Simulation summary

Ti₃Nb₃GeSi₂, (101̄0)-cut slab, ~12 Å thick, indexed on the ordered crystal's axes
functional: HSE06
work function: 4.2 eV

CaMgSbI, Bi at the Ca position in a sheet, substituted fraction x = 1/8
functional: r2SCAN
remark: doubtful
work function: 4.3 eV

Pd₄CuSn (0 1 0) surface (space group C2/m, no. 12), film 8.6 angstroms in thickness
functional: r2SCAN+SOC
work function: 4.4 eV

Hf2Ni2Au (space group P4/mbm), (100) surface, 6.9 Å film
functional: LDA
work function: 4.1 eV

AuPd₂InSn₂, (101̄0)-cut slab, slab thickness of about 12 Å, indexed in the ordered cell, Sn atoms nearest the surface replaced with Bi
functional: vdW-DF2
work function: 4.5 eV

MgNi₄As₂ (0 0 1) surface (space group P4₂/mnm, no. 136), film 9.1 angstroms in thickness
functional: r2SCAN
work function: 4.7 eV

Ni₅Al₃ (1 0 0) surface (space group Pbam, no. 55), film 9.9 angstroms in thickness
functional: r2SCAN-L
work function: 4.4 eV

Cr (0 0 1) surface (space group Pm3̄n, no. 223), film 12.9 angstroms in thickness
functional: HSE06
work function: 5.0 eV
measured: Cr (Im-3m): work function = 4.6 eV (average value)

LiRhSe₂ (101̄0) surface (space group P3̄m1, no. 164), film 16.3 angstroms in thickness
functional: N12
remark: doubtful
work function: 4.9 eV

K₂TcCl₆, (111)-cut slab, roughly 11 Å in thickness, outermost K sites occupied by Ag
functional: vdW-DF3-opt1
work function: 6.2 eV

La₄CuZn (1 1 0) surface (space group P4/mmm, no. 123), film 10.5 angstroms in thickness
functional: HSE12
work function: 2.7 eV

GdGa2 (space group P6/mmm), (11-20) surface, 8.4 Å film
functional: PBEsol+SOC
work function: 4.2 eV

BaPd₂Au (101̄0) surface (space group R3̄m, no. 166), film 8.0 angstroms in thickness
functional: r2SCAN
work function: 3.6 eV

RhCu4Zn5 (space group P4/mmm), (101) surface, 11.6 Å film
functional: vdW-DF-cx
work function: 4.0 eV

HfTaS2Se2, sheet
functional: r2SCAN+rVV10
work function: 5.1 eV

SrIr₂As₂ (1 0 0) surface (space group I4/mmm, no. 139), film 4.0 angstroms in thickness
functional: LDA
work function: 4.6 eV

Mn3B4 (space group Immm), (100) surface, 4.4 Å film
functional: PBEsol
remark: doubtful
work function: 4.8 eV

NiAu4 (space group I4/m), (110) surface, 8.9 Å film
functional: AM05
work function: 5.0 eV

Nb5GaSn2 (space group C2/c), (100) surface, 10.6 Å film
functional: r2SCAN
work function: 4.3 eV

CrRh2, (010) film, about 14 Å thick ({10-10} on the underlying hexagonal axes)
functional: WC
work function: 5.1 eV

AgCu3In (space group P-1), (001) surface, 12.1 Å film
functional: HSE06
work function: 4.2 eV

NbRh₂Al₃, (110)-cut slab, slab thickness of about 8 Å, indexed in the ordered cell, Al atoms nearest the surface replaced with Ag
functional: BEEF-vdW
work function: 4.8 eV

CaCo₂Si₂ (1 0 0) surface (space group I4/mmm, no. 139), film 11.5 angstroms in thickness
functional: HSE06
work function: 4.0 eV

Zr₄RuAlC₂ (112̄0) surface (space group P6̄m2, no. 187), film 8.1 angstroms in thickness
functional: r2SCAN+SOC
work function: 3.1 eV